Calculated properties

HSE06 on r²SCAN+rVV10 geometries predicts that a single HfS2 sheet placed on a single polar sheet of CuGaP2Se6 (HfS2 on the polar layer's Cu-free face, √3×√3 on 1×1 cells twisted by 30°, polar layer strained to fit with its dipole pointing away from the interface) (remark: not checked against measurements) has a VBM relative to the vacuum level above, at Γ of the folded supercell Brillouin zone of -6.344 eV, a layer-projected weight of the valence band maximum (VBM) on layer 1 from the bottom of 100 %, a layer-projected weight of the valence band maximum (VBM) on layer 2 from the bottom of 0.00 %, a conduction-band minimum relative to the vacuum above (M point, folded supercell BZ) of -4.940 eV, a wavefunction weight on layer 1 from the bottom at the conduction band edge Ec of 1 % and a wavefunction weight on layer 2 from the bottom at the conduction band edge Ec of 99 %.
rev-vdW-DF2 with spin-orbit coupling predicts that a HfSSe (Se-Hf-S from the bottom) on SnS2 bilayer with both layers on AbC sites (sites labeled bottom to top, uppercase for anions and lowercase for cations, strained to the same lattice parameter) (remark: not checked against measurements) has an E_VBM(Γ) − E_vac (top side) of -5.789 eV, a layer-projected weight of the valence band maximum (VBM) on layer 1 from the bottom of 0.00 %, a layer-projected weight of the valence band maximum (VBM) on layer 2 from the bottom of 100 %, a CB edge position (M point) vs. top vacuum level of -5.408 eV, a wavefunction weight on layer 1 from the bottom at the conduction band edge Ec of 66 % and a wavefunction weight on layer 2 from the bottom at the conduction band edge Ec of 34 %.
HSE06 on r²SCAN+rVV10 geometries predicts that AbA Ba-stacked BP on WSSe, with the WSSe atomic planes S, W, Se from the bottom up (sites labeled bottom to top, uppercase for anions and lowercase for cations, strained to the same lattice parameter) (remark: not checked against measurements) has a VBM at K relative to the vacuum level above of -5.386 eV, a layer-projected weight of the valence band maximum (VBM) on layer 1 from the bottom of 100 %, a layer-projected weight of the valence band maximum (VBM) on layer 2 from the bottom of 0.00 %, an E_CBM(K) − E_vac (top side) of -4.104 eV, a wavefunction weight on layer 1 from the bottom at the conduction band edge Ec of 5 % and a wavefunction weight on layer 2 from the bottom at the conduction band edge Ec of 95 %.
rev-vdW-DF2 predicts that a bilayer of ZrSSe (Se-Zr-S from the bottom) on HfSe2 in AbC AcB stacking (sites lettered from the bottom, anions in capitals, strained to a common lattice) (remark: not checked against measurements) has a VB edge position relative to E_vac on the upper side of -5.554 eV and an E_CBM − E_vac (top side) of -5.322 eV.
r²SCAN+rVV10 gives a bilayer of PtSSe (Se-Pt-S from the bottom) on H-MoTe2 in AbA BaC stacking (sites labeled bottom to top, uppercase for anions and lowercase for cations, strained to the same lattice parameter) (remark: not checked against measurements) a VBM at K relative to the vacuum level above of -5.970 eV, a layer-projected weight of the valence band maximum (VBM) on layer 1 from the bottom of 99 %, a layer-projected weight of the valence band maximum (VBM) on layer 2 from the bottom of 1 %, a CB edge position (0.73 of the way from the zone centre to K) vs. top vacuum level of -4.972 eV, a wavefunction weight on layer 1 from the bottom at the conduction band edge Ec of 10 % and a wavefunction weight on layer 2 from the bottom at the conduction band edge Ec of 90 %.
HSE06 on r²SCAN+rVV10 geometries predicts that a bilayer of PtSSe (Se-Pt-S from the bottom) on PtSe2 in AbC AcB stacking (sites lettered from the bottom, anions in capitals, strained to a common lattice) (remark: not checked against measurements) has a VBM energy at 0.24 of the way from Γ to K, with the vacuum level above the slab set to zero of -6.422 eV, a layer-projected weight of the valence band maximum (VBM) on layer 1 from the bottom of 57 %, a layer-projected weight of the valence band maximum (VBM) on layer 2 from the bottom of 43 %, a vacuum-aligned CBM (top-side vacuum, 0.50 of the way from Γ to M) of -4.968 eV, a wavefunction weight on layer 1 from the bottom at the conduction band edge Ec of 52 % and a wavefunction weight on layer 2 from the bottom at the conduction band edge Ec of 48 %.
DFT-LDA predicts that a 0°-aligned MgCl2 van der Waals bilayer with no lateral offset (AbC AbC) (bottom-up stacking notation, uppercase anions) (remark: not checked against measurements) has a VB edge position relative to E_vac on the upper side of -8.271 eV and an E_CBM − E_vac (top side) of -2.442 eV.
DFT (PBEsol) gives monolayer SiGeSeTe in the SnS structure (Si, Te above, Ge, Se below) (polar initial guess, then relaxed) (remark: not checked against measurements; another form is lower than the polar one) a VB edge position relative to E_vac on the upper side of -3.872 eV and an E_CBM − E_vac (top side) of -3.622 eV.
r²SCAN+rVV10 gives an AbC–AbbA-stacked parallel van der Waals heterobilayer of GaSe-type AlSe on SnS2 (sites labeled bottom to top, uppercase for anions and lowercase for cations, strained to the same lattice parameter) (remark: not checked against measurements) a VBM energy at 0.31 of the way from Γ to K, with the vacuum level above the slab set to zero of -6.055 eV, a layer-projected weight of the valence band maximum (VBM) on layer 1 from the bottom of 7 %, a layer-projected weight of the valence band maximum (VBM) on layer 2 from the bottom of 93 %, a CB edge position (M point) vs. top vacuum level of -5.149 eV, a wavefunction weight on layer 1 from the bottom at the conduction band edge Ec of 98 % and a wavefunction weight on layer 2 from the bottom at the conduction band edge Ec of 2 %.
DFT (PBEsol) gives an α-In2Se3-type monolayer of AlInSSe2 with Se-Al-S-In-Se stacking from the bottom (polar form = fourfold metal below, reversed form = fourfold metal above, evaluated at the polar form's lattice) (remark: not checked against measurements) a VB edge position relative to E_vac on the upper side of -5.174 eV and an E_CBM − E_vac (top side) of -3.732 eV.
r²SCAN+rVV10 gives monolayer GeTe (SnS type) (polar initial guess, then relaxed) (remark: not checked against measurements) a VBM relative to the vacuum level above, at 0.78 of the Γ–X line measured from Γ of -4.266 eV and a CB edge position (0.80 of the way from the zone centre to Y) vs. top vacuum level of -3.336 eV.
rev-vdW-DF2 with spin-orbit coupling predicts that an antiparallel ZnCl2/PtS2 heterobilayer (CdI2-type ZnCl2 on top) in AbC BaC stacking (sites labeled bottom to top, uppercase for anions and lowercase for cations, strained to the same lattice parameter) (remark: not checked against measurements) has a VBM energy at 0.33 of the way from Γ to K, with the vacuum level above the slab set to zero of -6.320 eV, a layer-projected weight of the valence band maximum (VBM) on layer 1 from the bottom of 96 %, a layer-projected weight of the valence band maximum (VBM) on layer 2 from the bottom of 4 %, a vacuum-aligned CBM (top-side vacuum, 0.46 of the way from Γ to M) of -4.654 eV, a wavefunction weight on layer 1 from the bottom at the conduction band edge Ec of 99 % and a wavefunction weight on layer 2 from the bottom at the conduction band edge Ec of 1 %.
HSE06 on r²SCAN+rVV10 geometries predicts that an R-type MoGe2N4 bilayer with AbBcBbA BcCaCcB stacking (bottom-up stacking notation, uppercase anions) (remark: not checked against measurements) has an E_VBM(Γ) − E_vac (top side) of -5.749 eV, a layer-projected weight of the valence band maximum (VBM) on layer 1 from the bottom of 79 %, a layer-projected weight of the valence band maximum (VBM) on layer 2 from the bottom of 21 %, an E_CBM(K) − E_vac (top side) of -4.474 eV, a wavefunction weight on layer 1 from the bottom at the conduction band edge Ec of 0.00 % and a wavefunction weight on layer 2 from the bottom at the conduction band edge Ec of 100 %.
r²SCAN+rVV10 predicts that a 5-layer stack of MoSe2 in AbA BcB CaC AbA CaC stacking (sites lettered from the bottom, anions in capitals) (remark: not checked against measurements) has an E_VBM(Γ) − E_vac (top side) of -5.219 eV, a layer-projected weight of the valence band maximum (VBM) on layer 1 from the bottom of 1 %, a layer-projected weight of the valence band maximum (VBM) on layer 2 from the bottom of 10 %, a layer-projected weight of the valence band maximum (VBM) on layer 3 from the bottom of 35 %, a layer-projected weight of the valence band maximum (VBM) on layer 4 from the bottom of 43 % and a layer-projected weight of the valence band maximum (VBM) on layer 5 from the bottom of 10 %.
r²SCAN+rVV10 predicts that AbA Ba-stacked BP on MoSSe, with the MoSSe atomic planes S, Mo, Se from the bottom up (sites labeled bottom to top, uppercase for anions and lowercase for cations, strained to the same lattice parameter) (remark: not checked against measurements) has a VBM at K relative to the vacuum level above of -5.366 eV, a layer-projected weight of the valence band maximum (VBM) on layer 1 from the bottom of 1 %, a layer-projected weight of the valence band maximum (VBM) on layer 2 from the bottom of 99 %, an E_CBM(K) − E_vac (top side) of -4.226 eV, a wavefunction weight on layer 1 from the bottom at the conduction band edge Ec of 7 % and a wavefunction weight on layer 2 from the bottom at the conduction band edge Ec of 93 %.
rev-vdW-DF2 predicts that a bilayer of α-In2Se3-type Al2Te3 (fourfold side down) on α-In2Se3-type Al2Te3 (fourfold side up) in AcBbA BaAcB stacking (sites lettered from the bottom, anions in capitals) (remark: not checked against measurements) has a VB edge position relative to E_vac on the upper side of -5.703 eV and an E_CBM − E_vac (top side) of -4.952 eV.
DFT-LDA gives a bilayer of SnSSe (S-Sn-Se from the bottom) on GaSe in AbbA BaC stacking (sites lettered from the bottom, anions in capitals, strained to a common lattice) (remark: not checked against measurements) a VB edge position relative to E_vac on the upper side of -5.725 eV and an E_CBM − E_vac (top side) of -5.352 eV.
rev-vdW-DF2 predicts that an antiparallel bilayer of CdI2-type PbCl2 in AbC AcB stacking (sites lettered from the bottom, anions in capitals) (remark: not checked against measurements) has a VB edge position relative to E_vac on the upper side of -7.509 eV and an E_CBM − E_vac (top side) of -4.577 eV.
rev-vdW-DF2 gives 6-layer WSe2 stacked AbA BcB AbA BcB CaC AbA from bottom to top (bottom-up stacking notation, uppercase anions) (remark: not checked against measurements) a VB edge position relative to E_vac on the upper side of -5.166 eV and an E_CBM − E_vac (top side) of -4.155 eV.
DFT-LDA gives a single GaSe-type AlSe layer on a single HfSe2 layer in parallel orientation and AbC BccB registry (sites labeled bottom to top, uppercase for anions and lowercase for cations, strained to the same lattice parameter) (remark: not checked against measurements) a VB edge position relative to E_vac on the upper side of -5.547 eV and an E_CBM − E_vac (top side) of -5.226 eV.
rev-vdW-DF2 with spin-orbit coupling gives a bilayer of GaSe-type GaInS2 (S-Ga-In-S from the bottom) on PtSe2 in AbC AccA stacking (sites labeled bottom to top, uppercase for anions and lowercase for cations, strained to the same lattice parameter) (remark: not checked against measurements) a VBM energy at 0.25 of the way from Γ to K, with the vacuum level above the slab set to zero of -5.871 eV, a layer-projected weight of the valence band maximum (VBM) on layer 1 from the bottom of 82 %, a layer-projected weight of the valence band maximum (VBM) on layer 2 from the bottom of 18 %, a vacuum-aligned CBM (top-side vacuum, 0.48 of the way from Γ to M) of -4.755 eV, a wavefunction weight on layer 1 from the bottom at the conduction band edge Ec of 92 % and a wavefunction weight on layer 2 from the bottom at the conduction band edge Ec of 8 %.
HSE06 on r²SCAN+rVV10 geometries predicts that a bilayer of SnSSe (Se-Sn-S from the bottom) on ZrS2 in AbC AcB stacking (sites labeled bottom to top, uppercase for anions and lowercase for cations, strained to the same lattice parameter) (remark: not checked against measurements) has an E_VBM(Γ) − E_vac (top side) of -6.818 eV, a layer-projected weight of the valence band maximum (VBM) on layer 1 from the bottom of 1 %, a layer-projected weight of the valence band maximum (VBM) on layer 2 from the bottom of 99 %, a CB edge position (M point) vs. top vacuum level of -5.336 eV, a wavefunction weight on layer 1 from the bottom at the conduction band edge Ec of 99 % and a wavefunction weight on layer 2 from the bottom at the conduction band edge Ec of 1 %.
optB86b-vdW predicts that a 4-layer stack of MoSi2N4 in AbBcBbA BcCaCcB CaAbAaC BcCaCcB stacking (sites lettered from the bottom, anions in capitals) (remark: not checked against measurements) has a VB edge position relative to E_vac on the upper side of -5.390 eV and an E_CBM − E_vac (top side) of -3.929 eV.
rev-vdW-DF2 with spin-orbit coupling predicts that a bilayer of ZrSSe (Se-Zr-S from the bottom) on PtSe2 in AbC BcA stacking (sites lettered from the bottom, anions in capitals, strained to a common lattice) (remark: not checked against measurements) has a VBM energy at 0.21 of the way from Γ to K, with the vacuum level above the slab set to zero of -5.655 eV, a layer-projected weight of the valence band maximum (VBM) on layer 1 from the bottom of 88 %, a layer-projected weight of the valence band maximum (VBM) on layer 2 from the bottom of 12 %, a CB edge position (M point) vs. top vacuum level of -5.343 eV, a wavefunction weight on layer 1 from the bottom at the conduction band edge Ec of 1 % and a wavefunction weight on layer 2 from the bottom at the conduction band edge Ec of 99 %.